DFT results

When a bilayer of GaSe-type GaInS2 (S-In-Ga-S from the bottom) on HfSe2 in AbC BaaB stacking (stacking listed bottom to top, anions in uppercase, layers strained to a common in-plane lattice constant) is calculated with r2SCAN+rVV10 (remark: not checked against measurements), the energy relative to AbC AccA stacking is 11.90 meV per unit cell, the vdW gap d_vdW (atomic plane to atomic plane) is 3.171 Å, the out-of-plane potential difference (top minus bottom, in vacuum) is 324.7 mV, the wavenumber of the rigid-layer shear mode is 11.5 cm⁻¹, the interlayer breathing mode frequency in the rigid-layer approximation is 26.4 cm⁻¹ and the Δne transferred from the lower to the upper layer is 1.75 ×10¹² cm⁻².